{"compound": "HCOO on (CH3)3CN/Mo(321) at a precoverage of 3.0 (CH3)3CN/nm²", "system": "1.67 nm² cell", "method": "rev-vdW-DF2", "remark": "this method missed its lab check on clean surfaces; the layer rearranges into a higher form than its reference, and a lower one may exist; the layer has a lower arrangement that the search missed; the search may have missed a lower arrangement of the layer; the clean surface's cell may differ in width", "weakening of adsorption relative to the clean surface (positive if weaker) [eV]": 0.15}
{"compound": "RhF6 adsorbed on Rh(111) precovered with 15.9 Zn per nm²", "system": "1.01 nm² cell", "method": "optB88-vdW//rev-vdW-DF2", "remark": "the same calculation in rev-vdW-DF2 missed its lab check on clean surfaces; it may split as it lands; it binds differently on the clean surface", "weakening of adsorption relative to the clean surface (positive if weaker) [eV]": -1.20}
{"compound": "CH3CHI adsorbed on the Ru(0001) surface with 1.9 preadsorbed EtCp ligands per nm²", "system": "1.59 nm² cell", "method": "optB88-vdW//rev-vdW-DF2", "remark": "the same calculation in rev-vdW-DF2 missed its lab check on clean surfaces; the clean surface's cell may differ in width", "weakening of adsorption relative to the clean surface (positive if weaker) [eV]": 0.02}
{"compound": "N2H4 adsorbed on Ir(111) precovered with 1.9 (EtCp) per nm²", "system": "1.61 nm² cell", "method": "rev-vdW-DF2", "remark": "this method missed its lab check on clean surfaces; the clean surface's cell may differ in width", "weakening of adsorption relative to the clean surface (positive if weaker) [eV]": 0.42}